Compound	System	Method	Remark	Result
clean TiN(100) surface	reaction [C6H4N3]* + Ru(tmm)(CO)3 → [C6H4N3]Ru(tmm)(CO)2* + CO (Ru(tmm)(CO)3 = tricarbonyl(trimethylenemethane)ruthenium) at a full inhibitor layer of benzotriazole (bound by benzotriazole → C6H4N3* + ½ H2; 5.0 per nm²), less one molecule per cell,, at a gas pressure of 10 Pa, in a 1.78 nm² simulation cell	transition-state theory on rev-vdW-DF2//r²SCAN+rVV10	not checked against measurements; from a constrained structure, not a true saddle; with estimated vibrations	log10 of the first-order rate constant for reaction of the adsorbed species, in s⁻¹, at 250 °C -39.1
methylated a-SiO2 representing SiOCH, with surface densities of 2.8 nm⁻² for Si-CH3 and 1.4 nm⁻² for OH	reaction O-[C3H9Si]* + Ru(EtCp)(NC4H4) → O-Ru(NC4H4)* + [C3H9Si]EtCp (Ru(EtCp)(NC4H4) = (ethylcyclopentadienyl)(pyrrolyl)ruthenium) at a full inhibitor layer of (dimethylamino)trimethylsilane (bound by SiMe3(NMe2) + H* → SiC3H9* + C2H7N; 0.7 per nm²), at a gas pressure of 10 Pa, in a 1.45 nm² simulation cell	transition-state theory on rev-vdW-DF2//r²SCAN+rVV10	not checked against measurements; a higher saddle may lie on the way; from a constrained structure, not a true saddle; one patch of a glass that a learned potential made; the slab may have a lower form; with estimated vibrations	log10 of the first-order rate constant for reaction of the adsorbed species, in s⁻¹, at 250 °C -31.0
amorphous Al2O3 with 7.2 OH/nm²	reaction [CH3O3S]* + MoCl5 → Cl* + [CH3O3S]MoCl4 at a full inhibitor layer of methanesulfonic acid (bound by MeSO3H + OH* → CH3SO3* + H2O; 3.6 per nm²), less one molecule per cell,, at a gas pressure of 10 Pa, in a 1.11 nm² simulation cell	transition-state theory on rev-vdW-DF2//r²SCAN+rVV10	not checked against measurements; from a constrained structure, not a true saddle; one patch of a glass that a learned potential made; the slab has a lower form; with estimated vibrations	log10 of the first-order rate constant for reaction of the adsorbed species, in s⁻¹, at 400 °C 6.1
β-Si3N4(0001) with 6.0 OH/nm² and 6.0 NH/nm²	reaction N-H* + Hf(OiPr)4 → N-Hf(OiPr)3* + iPrOH (Hf(OiPr)4 = tetraisopropoxohafnium), at a gas pressure of 10 Pa, in a 1.50 nm² simulation cell	transition-state theory on HSE06-D3(BJ)//r²SCAN+rVV10	r2SCAN+rVV10 missed its lab check on sticking probabilities; a lower path may exist; the slab has a lower form; with estimated vibrations	log10 of the first-order rate constant for reaction of the adsorbed species, in s⁻¹, at 250 °C 2.0
amorphous HfO2 with 6.7 OH/nm²	reaction O-H* + Hf(MeCp)2Me2 → O-Hf(MeCp)Me2* + MeCpH (Hf(MeCp)2Me2 = dimethylbis(methylcyclopentadienyl)hafnium) at a full inhibitor layer of (dimethylamino)trimethylsilane (bound by SiMe3(NMe2) + H* → SiC3H9* + C2H7N; 2.5 per nm²), at a gas pressure of 10 Pa, in a 1.19 nm² simulation cell	transition-state theory on rev-vdW-DF2//r²SCAN+rVV10	not checked against measurements; from a constrained structure, not a true saddle; one patch of a glass that a learned potential made; with estimated vibrations	log10 of the first-order rate constant for reaction of the adsorbed species, in s⁻¹, at 250 °C -25.4
amorphous WO3 with 4.1 OH per nm² (a model of tungsten's native oxide)	reaction [C4H9O3P]H* + Ru(EtCp)2 → [C4H9O3P]Ru(EtCp)* + EtCpH (Ru(EtCp)2 = bis(ethylcyclopentadienyl)ruthenium) at a full inhibitor layer of butylphosphonic acid (bound by BuPO3H2 + OH* → PC4H10O3* + H2O; 1.4 per nm²), 1.46 nm² cell, gas at 10 Pa	transition-state theory on rev-vdW-DF2//r²SCAN+rVV10	not checked against measurements; its electronic state is in doubt; may be too low, as electrons probably enter the slab's coarsely sampled conduction band; one patch of a glass that a learned potential made; with estimated vibrations	log10 of the first-order rate constant for reaction of the adsorbed species, in s⁻¹, at 250 °C -10.8
Si(110) covered by a monolayer of hydrogen (one atom bound to each uppermost Si)	reaction AsH3 → AsH2* + H* (opening one of the surface's Si-Si bonds), at a gas pressure of 10 Pa, in a 1.25 nm² simulation cell	transition-state theory on optB88-vdW//r²SCAN+rVV10	r2SCAN+rVV10 missed its lab check on sticking probabilities; with estimated vibrations	log10 of the first-order rate constant for reaction of the adsorbed species, in s⁻¹, at 250 °C -9.0
bare Ru(0001)	reaction HfCp2Cl2 → Hf(C5H5)2Cl* + Cl* (HfCp2Cl2 = dichlorobis(cyclopentadienyl)hafnium), 1.01 nm² cell, gas at 10 Pa	transition-state theory on optB88-vdW//r²SCAN+rVV10	r2SCAN+rVV10 missed its lab check on sticking probabilities; a higher saddle may lie on the way; other bonds change too	log10 of the first-order rate constant for reaction of the adsorbed species, in s⁻¹, at 250 °C 12.0
clean (111) facet of Cu	reaction AlMe2(OiPr) → C5H12AlO* + H* (by C-H scission; AlMe2(OiPr) = isopropoxodimethylaluminium) at a full inhibitor layer of acetylacetone (enol) (bound by Hacac → C5H7O2* + ½ H2; 2.7 per nm²), at a gas pressure of 10 Pa, in a 1.48 nm² simulation cell	transition-state theory on rev-vdW-DF2//r²SCAN+rVV10	not checked against measurements; the inhibitors move aside, over an unknown barrier; with estimated vibrations	log10 of the first-order rate constant for reaction of the adsorbed species, in s⁻¹, at 250 °C -7.4
bare Mo(110)	reaction [C4H9O3P]H* + Mo(NtBu)2(NMe2)2 → [C4H9O3P]Mo(NtBu)2(NMe2)* + HNMe2 (Mo(NtBu)2(NMe2)2 = bis(tert-butylimido)bis(dimethylamido)molybdenum) at a full inhibitor layer of butylphosphonic acid (bound by BuPO3H2 → PC4H10O3* + ½ H2; 5.9 per nm²), 1.54 nm² cell, gas at 10 Pa	transition-state theory on rev-vdW-DF2//r²SCAN+rVV10	not checked against measurements; from a constrained structure, not a true saddle; with estimated vibrations	log10 of the first-order rate constant for reaction of the adsorbed species, in s⁻¹, at 250 °C -51.8
hydroxylated monoclinic ZrO2(-111), with 4.5 bridging OH per nm²	reaction [C5H7O2]* + Ru(tmm)(CO)3 → [C5H7O2]Ru(tmm)(CO)2* + CO (Ru(tmm)(CO)3 = tricarbonyl(trimethylenemethane)ruthenium) at a full inhibitor layer of acetylacetone (enol) (bound by Hacac + OH* → C5H7O2* + H2O; 3.0 per nm²), less one molecule per cell,, 1.33 nm² cell, gas at 10 Pa	transition-state theory on HSE06-D3(BJ)//r²SCAN+rVV10	not checked against measurements; from a constrained structure, not a true saddle; the reference layer relaxed to a lower form; with estimated vibrations	log10 of the first-order rate constant for reaction of the adsorbed species, in s⁻¹, at 250 °C -8.9
clean (110) facet of W	reaction C5H13O2Si* + H2O → C5H14O3Si + H* at a full inhibitor layer of trimethoxy(propyl)silane (bound by Si(nPr)(OMe)3 → SiC5H13O2* + CH2O* + ½ H2; 2.0 per nm²), at a gas pressure of 10 Pa, in a 1.48 nm² simulation cell	transition-state theory on rev-vdW-DF2//r²SCAN+rVV10	r2SCAN+rVV10 missed its lab check on layers' densities and losses; a lower path may exist; other bonds change too; the reference surface relaxed to a lower form; with estimated vibrations	log10 of the first-order rate constant for reaction of the adsorbed species, in s⁻¹, at 250 °C 3.4
amorphous TiO2 with 4.1 OH/nm²	reaction O-H* + Ti(NMe2)4 → O-Ti(NMe2)3* + HNMe2 (Ti(NMe2)4 = tetrakis(dimethylamido)titanium) at a full inhibitor layer of butanethiol (bound by BuSH + OH* → C4H9S* + H2O; 2.7 per nm²), at a gas pressure of 10 Pa, in a 1.46 nm² simulation cell	transition-state theory on HSE06-D3(BJ)//r²SCAN+rVV10	not checked against measurements; a lower path may exist; a surface atom is drawn up, over an unknown barrier; from a constrained structure, not a true saddle; one patch of a glass that a learned potential made; the top may be a constrained point on the way into the layer; with estimated vibrations	log10 of the first-order rate constant for reaction of the adsorbed species, in s⁻¹, at 250 °C 2.5
native copper oxide modeled as Cu2O(100) with 5.6 bridging OH nm⁻²	reaction Mo(MeCp)(CO)2(NO) → Mo(CO)2(NO)* + MeCp* (Mo(MeCp)(CO)2(NO) = dicarbonyl(methylcyclopentadienyl)(nitrosyl)molybdenum), at a gas pressure of 10 Pa, in a 1.43 nm² simulation cell	transition-state theory on HSE06-D3(BJ)//r²SCAN+rVV10	r2SCAN+rVV10 missed its lab check on sticking probabilities; with estimated vibrations	log10 of the first-order rate constant for reaction of the adsorbed species, in s⁻¹, at 250 °C -5.1